Computed values

Task: estimate the r2SCAN result for a neutral Sb vacancy in CsRbAgSb [P2_1/m] (32-atom cell, from the pure elements).
Answer: formation energy 3.21 eV

Q: What does HSE06 give for a neutral Zr vacancy (site 2 of 4) in Zr4Mo4CN7 [Pm] (32-atom cell, from the pure elements) (remark: doubtful: it includes the strain energy of another functional's geometry)?
A: The formation energy is 2.93 eV.

Task: estimate the MACE-MPA-0 (machine-learned potential) result for a neutral Hf vacancy (site 2 of 2) in Hf4VC5 [I4/mmm] (50-atom cell, from the pure elements).
Answer: formation energy 7.44 eV

Q: What does PBEsol give for a neutral P vacancy in a sheet of AsP (32-atom cell, P-rich) (remark: doubtful: a missing or small moment may come from starting with too little spin, or none)?
A: The formation energy is 1.77 eV.

Q: What does r2SCAN+rVV10 give for a neutral native O interstitial in HFeO2 [P1] (32-atom cell, from the pure elements)?
A: The formation energy is 1.69 eV.

Q: What does LDA give for a neutral H interstitial in HfTaC2 [R-3m] (28-atom cell, from the pure elements) (remark: doubtful: it includes the strain energy of another functional's geometry)?
A: The formation energy is 1.20 eV.

Task: estimate the r2SCAN+D3(BJ)-ATM result for a neutral H interstitial in Hf2Zr3Sb3 [P6_3/mcm] (32-atom cell, from the pure elements).
Answer: formation energy -0.94 eV

Task: estimate the PBEsol result for a neutral In-on-P antisite (site 2 of 3) in In2PAs [Pm] (24-atom cell, from the pure elements) (remark: doubtful).
Answer: formation energy 1.97 eV